Compound	Functional	Limiting barrier from CdTe by HSE06 [eV]	Barrier for electrons from CdTe by HSE06 at the most stable face [eV]	Barrier for holes from CdTe by HSE06 at the most stable face [eV]
(110)-oriented seligmannite PbCuAsS3 surface	band alignment (HSE06, as a correction to r²SCAN+rVV10)	-0.07	0.20	-0.07